DFT results

With HISS, we obtain for As2PdSc [P4/nmm] a density of states within about 0.2 eV of the Fermi energy of 0.511 states/eV per atom.
Calculations on EuCu2Al [R-3m] with DFT-r2SCAN yield a density of states within about 0.2 eV of the Fermi energy of 0.851 states/eV per atom, a ⟨v_F⟩ of 3.497 10⁵ m/s, a near-E_F spin polarization of 52.52 %, a G_H of 31.13 GPa, a Hill-averaged Young's modulus of 79.61 GPa and an elastic constant C11 of 148.5 GPa.
With WC, we obtain for BeCuSe2 [I-42d] (+1% [110] uniaxial strain, lateral dimensions fixed) a density of states within about 0.2 eV of the Fermi energy of 0.681 states/eV per atom.
With DFT-PBEsol, we obtain for CaIrO3 [P6_322] ((0001) plane strained biaxially by +1.5%) a density of states within about 0.2 eV of the Fermi energy of 0.550 states/eV per atom and an average in-plane normal stress (+ tensile, − compressive) of 2.656 GPa.
With DFT-HSE06, we obtain for C3HfSiTi3 [R3m] (+1% [0001] uniaxial strain, lateral dimensions fixed) a density of states within about 0.2 eV of the Fermi energy of 0.258 states/eV per atom, a strain energy E_s of 1.386 meV/atom and a uniaxial stress (tension positive) of 3.595 GPa.
Calculations on Hf4LiRu5 [P4/mmm] (keeping the Hf4Ru5Zn lattice) with DFT (LDA) (remark: doubtful: the average over energy may be far from the value at the Fermi level itself, and can even change the other way) yield a density of states within about 0.2 eV of the Fermi energy of 0.693 states/eV per atom.
With DFT-PBEsol, we obtain for Cu5Ga [Cmmm] a density of states within about 0.2 eV of the Fermi energy of 0.323 states/eV per atom, a G_H of 48.56 GPa, a Hill-averaged Young's modulus of 132.0 GPa, a ν_VRH of 0.360, a polycrystalline longitudinal sound velocity of 4.936 km/s and a v_t (polycrystal) of 2.311 km/s.
Calculations on ReS4W [P-6m2] with rev-vdW-DF2 yield a density of states within about 0.2 eV of the Fermi energy of 0.628 states/eV per atom.
Calculations on Sc4Ag2ZnAl [R-3m] with r²SCAN+SOC yield a density of states within about 0.2 eV of the Fermi energy of 0.726 states/eV per atom.
Calculations on Ge2IrMo2 [P4/mbm] (keeping the Ti2IrGe2 lattice) with DFT-PBEsol yield a density of states within about 0.2 eV of the Fermi energy of 0.963 states/eV per atom.
With DFT (LDA), we obtain for In3Ta2 [P4/m] a density of states within about 0.2 eV of the Fermi energy of 0.567 states/eV per atom.
With r²SCAN+rVV10, we obtain for ZrTiTe4 [P2/m] (+2.4% biaxial strain in the (100) plane, other dimensions held) (remark: doubtful: the average over energy may be far from the value at the Fermi level itself, and can even change the other way) a density of states within about 0.2 eV of the Fermi energy of 0.323 states/eV per atom.
Calculations on OPt [F-43m] with DFT-PBEsol yield a density of states within about 0.2 eV of the Fermi energy of 1.470 states/eV per atom, a ⟨v_F⟩ of 3.039 10⁵ m/s and a structural energy difference relative to the P42/m form of 852.4 meV/atom.
With DFT-r2SCAN, we obtain for Cu6Sn [R-3m] a density of states within about 0.2 eV of the Fermi energy of 0.283 states/eV per atom.
With DFT-r2SCAN, we obtain for Hf5ZrC2P2 [Amm2] (+1.5% biaxial strain in the (100) plane) a density of states within about 0.2 eV of the Fermi energy of 0.353 states/eV per atom, a strain energy E_s of 7.342 meV/atom and an average in-plane normal stress (+ tensile, − compressive) of 4.731 GPa.
With DFT-HSE06, we obtain for PbSe2Zn [P4/mmm] a density of states within about 0.2 eV of the Fermi energy of 0.148 states/eV per atom.